CO2 [P3221], at 4 GPa / MACE-MPA-0 (machine-learned potential) / enthalpy difference with respect to the P41212 structure: 84.57 meV atom⁻¹
stishovite (SiO₂) [P4₂/mnm], at a pressure of 4 GPa / vdW-DF / enthalpy difference with respect to the P41212 structure: 41.41 meV atom⁻¹